First-principles data

[r2SCAN] Ti3AuH3 (Pm-3n): net spin moment = 0.0 μB per atom
[HSE06] CuYTeSe (P3m1, no. 156): theoretical smallest direct gap = 2.50 eV
[r²SCAN+U] CoSrGe₂O₆ (C2/m, no. 12): ΔEf = -2.1 eV/atom
[r2SCAN] Na₇CuF₉ (sodium copper fluoride) (P1, no. 1): theoretical smallest direct gap = 2.14 eV